Simulation summary

1. Ba2Pd4AuSb3 (P-4m2, #115), neutral point defect V_Sb (5-fold site), 30-atom simulation cell: DFT-PBEsol mean radial displacement of the defect's first coordination shell (positive outward) 0.151 Å, max. displacement of host atoms 0.564 Å
2. Ti4MoIr3 (I4/mmm): PET-OMAD-S (machine-learned potential) B0 214 GPa